Calculated properties

compound & space group & case & theory & remark & result \\
\hline
theta-aluminium oxide & - & H_i, spin state with total moment 1 μB for defect charge 0 and 0 μB for defect charge -1 & HSE & one charge is never the lowest (negative U) & configuration coordinate displacement ΔQ for the 0/-1 transition 1.68 amu^½ Å; maximum displacement of any atom between the q = 0 and q = -1 geometries 0.37 angstrom \\
reaction Si2H6* → 2 SiH3* on Ni-terminated δ-Ni2Si(100) (axes b < a < c) precovered with 5.7 CO per nm² & - & periodic surface cell of 1.05 square nanometres & RPBE//rev-vdW-DF2 & not checked against measurements; an adsorbate has partly split; it may split as it lands; the layer rearranges into a higher form than its reference, and a lower one may exist & energy change of the surface reaction, each species adsorbed on its own -0.96 eV \\
α-cristobalite SiO2(101) with 4.9 single silanols per nm² & - & reaction O-B(OMe)2* + H2O → O-B(OH)(OMe)* + MeOH (co-reactant's ligand exchange; following O-H* + B(OMe)3 → O-B(OMe)2* + MeOH; the grafted B is bonded to one O of the surface), 1.63 nm² cell & r²SCAN+rVV10 & - & E_HOMO − E_vac of the slab after the reaction step with any gaseous product removed -7.75 eV; slab ε_LUMO referenced to the vacuum level (after the step, any evolved gas removed) -1.64 eV; outward dipole moment change Δμ per cell after the reaction step, relative to the surface before it, excluding any gas-phase product -0.33 e Å \\
gaseous SiCl2(thf) & - & name: dichloro(tetrahydrofuran)silicon & binary-encounter-Bethe (BEB) theory on G0W0 levels//ωB97X-D3(BJ) & not checked against measurements & electron-impact TICS at 10 eV 0.401 Å²; electron-impact TICS at 12 eV 1.26 Å²; electron-impact TICS at 15 eV 3.94 Å²; electron-impact TICS at 20 eV 9.00 Å²; electron-impact TICS at 30 eV 16.2 Å²; electron-impact TICS at 50 eV 21.9 Å² \\
bare monoclinic HfO2(-111) & - & surface O atom (bonded to 2 Hf, and to Ta of the adsorbate; 0.1 Å above the adsorbate-free surface's top heavy atom) beside intact adsorbed TaCl5, coverage 0.76 per nm² & PBEsol ΔSCF on r²SCAN+rVV10 geometries & its lab check passed, but had no case like this & O 1s core ionization energy (relative to the vacuum level of the surface with no adsorbate, calibrated using one experimental peak) 536.10 eV; ΔEB(O 1s) relative to the substrate line 0.45 eV \\
wurtzite Al0.75Sc0.25N alloyed with Ti at 8.33% of the metal sites and C at 8.33% of the non-metal sites & - & unstressed, one Al32Sc12Ti4C4N44 SQS, +P to −P along the lowest unconstrained path located, 48 f.u. switched & DFT-LDA & not checked against measurements & energy barrier to polarisation reversal, ΔEb 62.1 meV per formula unit \\
the reaction Mo(CH2CHCHCH2)3* → Mo(CH2CHCHCH2)2(CH2CHCCH2)* + H* on Mo(110) precovered with 11.4 H per nm² & - & 1.75 nm² cell & rev-vdW-DF2 & - & breaking C-H bond distance at the TS 1.69 angstrom; TS imaginary mode frequency with a frozen slab (absolute value) 811 cm-1; Q_ads^TS (Bader, net) -2.31 e; zero-point energy contribution to the forward activation barrier -0.13 eV \\
niobium disilicide (NbSi2) & P6222, hexagonal & P trapped at a vacancy of Si, P coordinated by 5 Nb and 7 Si, vacancy formation energy included, P referenced to P2 gas and removed Si to elemental Si & RPBE on rescaled r²SCAN geometries & not checked against measurements & E_sol (no ZPE) -0.70 eV; energy of dissolution (r2SCAN ZPVE included) -0.67 eV \\
Al3 Ru2 & I4/mmm, tetragonal & beryllium diffusion by exchange with a vacancy, substituting for Al, as a complex with a vacant Al site & r²SCAN & - & Bader charge on Be in the most stable configuration 1.43 e; magnetic moment of the beryllium atom in the minimum-energy configuration 0 μ_B; defect relaxation volume in the ground state -11.7 Å³; nearest beryllium-ruthenium separation in the lowest-energy state 2.38 angstrom; nearest beryllium-aluminum separation in the lowest-energy state 2.62 angstrom \\
4H-carborundum & - & Ge_Si-O_C pair, minimum-energy configuration at every charge state & HSE & not checked against measurements & charge-state +2 relaxation volume, Fermi level pinned to the valence band edge 1.6 Å³; relaxation volume ΔV_rel of the +2 charge state, Fermi energy at the conduction band edge 2.3 Å³; strain derivative of the defect formation energy, dE_f/dε, for biaxial tension in the (001) plane, q = +2, EF at the VBM -98 meV/%; ∂E_form/∂ε for [100] uniaxial loading with free lateral relaxation, tensile strain positive, charge +2, Fermi energy at the VBM -39 meV/% \\
wet-chemical scission of the organosilicate low-k model compound Si(CH3)(OH)2–OSi(OH)3 at its Si–O bond by HF combined with HCl in aqueous medium & - & reactants plus 3 explicit H2O, preformed etchant complex conc. 1 M, associative mechanism & LC-ωPBE-D3(BJ)/SMD//B3LYP-D4 & this method missed its lab check & maximum Gibbs energy rise from the reactants or any minimum to a later transition state at 25 °C 48.5 kJ mol⁻¹; log₁₀(k_TST/s⁻¹) per bond (25 °C, [preassociated etchant] = 1 M) 4.3 \\
bare (110)-oriented copper surface & - & ordered monolayer of the carboxylic acid C9H18O2 (R-COOH → RCOO* + ½ H2, R = octyl) & rev-vdW-DF2 & this kind of calculation missed its lab check & optimal packing density among 3.72, 4.46 and 5.58 (lowest energy per molecule) 4.46 molecules/nm² \\